| compound | symmetry | case | method | remark | result |
|---|---|---|---|---|---|
| amorphous Si2N2O | - | reaction Si-N + HF → Si-F + H-N of one molecule with one Si-N bond, at one 1.75 Å bond picked as typical, with the attacked Si bonded to 1 O and 3 N, and the leaving N to 3 Si at angles of 87° and 134° to the bond, with the molecule beside it, before it reacts | r2SCAN+rVV10 | a learned potential made the glass | leaving-group distance d(Si–N_lg) at the attacked Si 1.75 Å; separation between the Si under attack and the incoming molecule's F 4.37 Å; internuclear distance r from the transferred H to the F of the attacking molecule 0.96 Å; r(leaving N···transferred H) 5.55 Å |
| the reaction CHNH2* → CNH2* + H* on Si-terminated HfSi(210) (axes b < c < a) | - | - | RPBE//rev-vdW-DF2 | - | activation energy from the adsorbed reactant 1.16 eV |
| CF3COOH on β-Si3N4(0001) with surface coverages of 6.0 NH2/nm² and 6.0 NH/nm² | - | coverage 0.67 per nm², reacted: split into C2O2F3 (unbound) and H (on N), 1 O-H bond opened | r2SCAN+rVV10 | not checked against measurements | reactive adsorption energy from the gas (negative if exothermic) -1.23 eV |
| titanium | #194 | F hopping between interstitial positions, in the fastest direction, nearly isotropic, under 1 bar each of HF and H2, as if the solution stayed dilute and no compound formed | RPBE + harmonic transition-state theory on rescaled r2SCAN geometries and vibrations | not checked against measurements | base-10 logarithm of the permeability in atoms per meter per second at 800 °C 14.4 |